First-principles data

| crystal | space group | method | remark | result |
|---|---|---|---|---|
| Zn3HgSe4 | No. 115 | Stillinger-Weber (force field) | without LO-TO splitting | highest-frequency Γ mode without LO–TO splitting 329 cm-1 |
| CdAl2HfO6 | P-6m2 | SevenNet-0 (machine-learned potential) | - | ΔH_f -2.17 eV per atom |
| Sr2CdZnO2Te2 | P3m1 | HSE | - | average volume per atom 24.8 Å³ per atom |
| Cu6MnCr | No. 123 | DFT-LDA | not the ground state | computed E_g 0.00 eV |
| C7H6N4Se | No. 2 | rVV10 | doubtful | hole effective mass (harmonic mean over directions) 2.230 mₑ |
| B2 IrAl | Pm-3m | r²SCAN+rVV10 | - | average volume per atom 13.4 Å³ per atom |
| Ag4Mg5In | P4/mmm | r²SCAN | - | ΔH_f -0.20 eV per atom |
| CsClF6 | R-3 | HSE | - | ΔH_f -1.11 eV per atom |